Hf5FeRh4 (P4/mmm); DFT-r2SCAN; calculated band gap 0.00 eV
Mg2Hf4CN (P-3m1); DFT-r2SCAN; shortest Hf–N bond length 2.24 Å; shortest Hf–C bond length 2.25 Å; shortest Mg–Hf bond length 3.21 Å